wz-GaN with a cation-site Sb concentration of 25% (fully relaxed, single Ga36Sb12N48 SQS, single domain) was studied in r²SCAN+rVV10 (remark: this method missed its lab check; functionals disagree widely), where its d33 piezoelectric coefficient equals -2.4 pm/V and its effective d33,f of a film clamped by its substrate, along c equals -1.08 pm/V.
wz-ZnO with a cation-site Mn concentration of 8.33% (fully relaxed, single Zn44Mn4O48 SQS, single domain) was studied in HSE06 (remark: the same calculation in r2SCAN+rVV10 missed its lab check), where its d33 piezoelectric coefficient equals 10.6 pm/V, its d31 piezoelectric coefficient equals -5.1 pm/V, its d15 piezoelectric coefficient equals -10.5 pm/V and its effective d33,f of a film clamped by its substrate, along c equals 5.51 pm/V.